baddeleyite-type hafnium oxide, pair made of silicon substituting for hafnium and lanthanum substituting for hafnium, charge 0, spin 1/2, about C1 symmetry, nucleus: O with 1 O at 2.10 Å and 3 Hf at 2.11 to 2.17 Å, with the most spin by DD-PBE0 on HSE06 geometries (remark: a lower, rearranged state exists) => ¹⁷O hyperfine coupling (A$_{xx}$ + A$_{yy}$ + A$_{zz}$)/3 -72.1 MHz, ¹⁷O anisotropic HFCC A$_{aniso}$ (A∥ = A$_{iso}$ + 2A_aniso) -87.5 MHz, eQV_zz/h at the ¹⁷O nucleus -7.50 MHz, net unpaired spin inside the atomic Voronoi polyhedron 0.532 electrons
monoclinic zirconia (No. 14), pair made of an oxygen monovacancy and strontium substituting for zirconium, charge +1, spin 1/2, on the O site with 3 Zr at a mean 2.09 Å, about C1 symmetry, nucleus: O with 3 Zr at 2.04 to 2.11 Å, 2.7 Å from the atom with the most spin by DD-PBE0 on HSE06 geometries (remark: this charge is never the stable one) => ¹⁷O hyperfine coupling (A$_{xx}$ + A$_{yy}$ + A$_{zz}$)/3 -3.93 MHz, ¹⁷O anisotropic HFCC A$_{aniso}$ (A∥ = A$_{iso}$ + 2A_aniso) -3.84 MHz, eQV_zz/h at the ¹⁷O nucleus -0.76 MHz, net unpaired spin inside the atomic Voronoi polyhedron 0.020 electrons
alpha-Al2O3 (R-3c), Ag on Al's site, charge +1, spin 1/2, about C1 symmetry, nucleus: O with 3 Al at 1.85 to 1.99 Å and 1 Ag at 2.12 Å, 2.12 Å from the atom with the most spin by HSE06 hybrid DFT => ¹⁷O hyperfine coupling (A$_{xx}$ + A$_{yy}$ + A$_{zz}$)/3 -55.6 MHz, ¹⁷O anisotropic HFCC A$_{aniso}$ (A∥ = A$_{iso}$ + 2A_aniso) -41.6 MHz, net unpaired spin inside the atomic Voronoi polyhedron 0.238 electrons, local s-channel spin population (PAW-sphere projection) 0.008 electrons, N$_{p}$↑ − N$_{p}$↓ in the atom's PAW sphere 0.211 electrons